DFT results

ωB97M-V/SMD//B3LYP-D4 gives aq. HO2⁻ oxidation of Si(SiH3)2(OH)-SiH3 (Si-Si bond, Si cluster model) (no further explicit waters, etchant at 1 mol/L, multistep oxidation) (remark: this method missed its lab check; with so few waters the separated reactants lie too high, so the etchant seems too reactive) a Gibbs energy of the reactant complex relative to the separated reactants (25 °C) of -28.9 kJ/mol, a Gibbs energy of the first transition state relative to the separated reactants (Si-O forms and H transfer, 25 °C) of 9.3 kJ/mol, a Gibbs energy of the intermediate relative to the separated reactants (adduct, 25 °C) of -30.2 kJ/mol, a Gibbs energy of the second transition state relative to the separated reactants (Si-O forms, Si-Si breaks, O-O breaks and H transfer, 25 °C) of -18.7 kJ/mol and a Gibbs energy of the product complex relative to the separated reactants (25 °C) of -547.8 kJ/mol.
ωB97M-V/C-PCM//B3LYP-D4 predicts that the aqueous cleavage of the Si-O bond of Si(OH)-O at a corner of the prism Si6O9, on the edge between its two triangles, whose other corners bear H (a cluster model of SiO2) by HF2⁻ (3 further explicit waters, etchant at 1 mol/L, associative path) (remark: this method missed its lab check) has a Gibbs energy of the reactant complex relative to the separated reactants (25 °C) of 18.9 kJ/mol, a Gibbs energy of the first transition state relative to the separated reactants (Si-F forms, 25 °C) of 45.5 kJ/mol, a Gibbs energy of the first intermediate relative to the separated reactants (adduct, 25 °C) of 17.3 kJ/mol, a Gibbs energy of the second transition state relative to the separated reactants (Si-F forms and H transfer, 25 °C) of 60.5 kJ/mol, a Gibbs energy of the second intermediate relative to the separated reactants (adduct, 25 °C) of 57.4 kJ/mol and a Gibbs energy of the product complex relative to the separated reactants (25 °C) of 12.5 kJ/mol.
r2SCAN-D4/SMD//B3LYP-D4 gives the aqueous cleavage of the Si-O bond of SiF3-OSiH3 (a cluster model of SiO2) by water (helped by H2SO4) (3 further explicit waters, etchant at 1 mol/L, its parts already together, associative path) (remark: this method missed its lab check) a Gibbs energy of the reactant complex relative to the separated reactants (25 °C) of 25.8 kJ/mol, a Gibbs energy of the first transition state relative to the separated reactants (Si-O forms, 25 °C) of 46.5 kJ/mol, a Gibbs energy of the first intermediate relative to the separated reactants (adduct, 25 °C) of 23.1 kJ/mol, a Gibbs energy of the second intermediate relative to the separated reactants (adduct, 25 °C) of 32.8 kJ/mol, a Gibbs energy of the third transition state relative to the separated reactants (H transfer, 25 °C) of 37.4 kJ/mol and a Gibbs energy of the third intermediate relative to the separated reactants (adduct, 25 °C) of 35.0 kJ/mol.
PBE0-D3(BJ)/SMD//B3LYP-D4 gives the aqueous cleavage of the Si-C bond of Si(OH)3-C2H5 (a cluster model of a low-k film, as made or after a plasma) by OH⁻ (3 further explicit waters, etchant at 1 mol/L, associative path) (remark: this method missed its lab check) a Gibbs energy of the reactant complex relative to the separated reactants (25 °C) of -4.2 kJ/mol, a Gibbs energy of the first transition state relative to the separated reactants (Si-O forms, 25 °C) of 55.5 kJ/mol, a Gibbs energy of the intermediate relative to the separated reactants (adduct, 25 °C) of 45.4 kJ/mol, a Gibbs energy of the second transition state relative to the separated reactants (Si-C breaks and H transfer, 25 °C) of 135.7 kJ/mol and a Gibbs energy of the product complex relative to the separated reactants (25 °C) of -95.2 kJ/mol.
ωB97M-V/SMD//B3LYP-D4 predicts that OH⁻-mediated Si–O bond scission in the SiO2 model cluster SiF3-OSiF3 in water (3 further explicit waters, etchant at 1 mol/L, associative path) (remark: this method missed its lab check) has a Gibbs energy of the reactant complex relative to the separated reactants (25 °C) of 39.0 kJ/mol, a Gibbs energy of the intermediate relative to the separated reactants (adduct, 25 °C) of -101.9 kJ/mol, a Gibbs energy of the second transition state relative to the separated reactants (Si-O breaks, 25 °C) of -53.3 kJ/mol and a Gibbs energy of the product complex relative to the separated reactants (25 °C) of -99.3 kJ/mol.
ωB97M-V/C-PCM//B3LYP-D4 gives the aqueous cleavage of the In-O bond of InF2(H2O)-OIn(OH)2(H2O) (a cluster model of In2O3) by acid hydrolysis with H3O⁺ (3 further explicit waters, etchant at 1 mol/L, hydrolysis) (remark: this method missed its lab check; includes the metal's uptake of water; the metal may hold too few waters; forms with a further bridge, which can be much lower, were left out) a Gibbs energy of the reactant complex relative to the separated reactants (25 °C) of -113.3 kJ/mol, a Gibbs energy of the transition state relative to the separated reactants (In-O breaks, 25 °C) of -51.4 kJ/mol and a Gibbs energy of the product complex relative to the separated reactants (25 °C) of -61.4 kJ/mol.
LC-ωPBE-D3(BJ)/SMD//B3LYP-D4 gives the aqueous cleavage of the Si-Si bond of Si(OSiH3)(SiH3)2-SiH3 (a cluster model of silicon under its native oxide) by OH⁻ (3 further explicit waters, etchant at 1 mol/L, associative path) (remark: this method missed its lab check) a Gibbs energy of the reactant complex relative to the separated reactants (25 °C) of 37.1 kJ/mol, a Gibbs energy of the first intermediate relative to the separated reactants (adduct, 25 °C) of 21.6 kJ/mol, a Gibbs energy of the second transition state relative to the separated reactants (Si-Si breaks, 25 °C) of 52.8 kJ/mol, a Gibbs energy of the second intermediate relative to the separated reactants (with the bond broken and a new group on the center, 25 °C) of 28.0 kJ/mol and a Gibbs energy of the product complex relative to the separated reactants (25 °C) of -92.3 kJ/mol.
r2SCAN-D4/SMD//B3LYP-D4 predicts that Si–Cl bond cleavage in SiCl(OH)2-Cl by F⁻ in aqueous solution (3 further explicit waters, etchant at 1 mol/L, associative path) (remark: this method missed its lab check) has a Gibbs energy of the reactant complex relative to the separated reactants (25 °C) of -8.3 kJ/mol, a Gibbs energy of the first transition state relative to the separated reactants (Si-F forms, 25 °C) of 24.4 kJ/mol, a Gibbs energy of the intermediate relative to the separated reactants (adduct, 25 °C) of -30.1 kJ/mol, a Gibbs energy of the second transition state relative to the separated reactants (Si-Cl breaks, 25 °C) of -25.5 kJ/mol and a Gibbs energy of the product complex relative to the separated reactants (25 °C) of -82.1 kJ/mol.
PBE0-D3(BJ)/SMD//B3LYP-D4 predicts that HF2⁻-mediated Ge–Si bond scission in the SiGe model cluster Ge(GeH3)(SiH3)(OH)-SiH3 in water (3 further explicit waters, etchant at 1 mol/L, direct path with no adduct) (remark: this method missed its lab check) has a Gibbs energy of the reactant complex relative to the separated reactants (25 °C) of 19.0 kJ/mol, a Gibbs energy of the intermediate relative to the separated reactants (with the bond broken and a new group on the center, 25 °C) of 137.8 kJ/mol, a Gibbs energy of the second transition state relative to the separated reactants (3 H transfers, 25 °C) of 141.2 kJ/mol and a Gibbs energy of the product complex relative to the separated reactants (25 °C) of 17.1 kJ/mol.
DLPNO-CCSD(T)/CBS//B3LYP-D4 plus ωB97M-V/SMD solvation gives the aqueous cleavage of the B-O bond of [B(OH)3-OSiH3]⁻ (a cluster model of borosilicate glass) by F⁻ (3 further explicit waters, etchant at 1 mol/L, dissociative path) (remark: this method missed its lab check; continuum solvation is poor at so high a charge) a Gibbs energy of the reactant complex relative to the separated reactants (25 °C) of 33.7 kJ/mol, a Gibbs energy of the first transition state relative to the separated reactants (B-O breaks, 25 °C) of 67.7 kJ/mol, a Gibbs energy of the intermediate relative to the separated reactants (with the bond broken and nothing in its place, 25 °C) of 35.1 kJ/mol, a Gibbs energy of the second transition state relative to the separated reactants (B-F forms, 25 °C) of 66.9 kJ/mol and a Gibbs energy of the product complex relative to the separated reactants (25 °C) of 37.3 kJ/mol.
r2SCAN-D4/SMD//B3LYP-D4 gives the aqueous cleavage of the Si-O bond of Si(OH)2F-OSi(OH)3 (a cluster model of SiO2) by NH2OH (by its O) (3 further explicit waters, etchant at 1 mol/L, associative path) (remark: this method missed its lab check) a Gibbs energy of the reactant complex relative to the separated reactants (25 °C) of -9.1 kJ/mol, a Gibbs energy of the first transition state relative to the separated reactants (Si-O forms, 25 °C) of 18.1 kJ/mol, a Gibbs energy of the first intermediate relative to the separated reactants (adduct, 25 °C) of -1.6 kJ/mol, a Gibbs energy of the second intermediate relative to the separated reactants (adduct, 25 °C) of 58.5 kJ/mol, a Gibbs energy of the third transition state relative to the separated reactants (Si-O breaks, 25 °C) of 65.5 kJ/mol and a Gibbs energy of the product complex relative to the separated reactants (25 °C) of 24.7 kJ/mol.
PBE0-D3(BJ)/SMD//B3LYP-D4 predicts that the aqueous cleavage of the Si-N bond of Si(NH2)2(OH)-NHSiH3 (a cluster model of silicon nitride) by H2O2 (keeping its O-O bond) (3 further explicit waters, etchant at 1 mol/L, associative path) (remark: this method missed its lab check) has a Gibbs energy of the reactant complex relative to the separated reactants (25 °C) of 2.7 kJ/mol, a Gibbs energy of the first transition state relative to the separated reactants (Si-O forms, 25 °C) of 59.3 kJ/mol, a Gibbs energy of the first intermediate relative to the separated reactants (adduct, 25 °C) of -5.6 kJ/mol, a Gibbs energy of the second intermediate relative to the separated reactants (adduct, 25 °C) of 20.3 kJ/mol, a Gibbs energy of the third transition state relative to the separated reactants (H transfer, 25 °C) of 33.8 kJ/mol and a Gibbs energy of the third intermediate relative to the separated reactants (adduct, 25 °C) of 21.3 kJ/mol.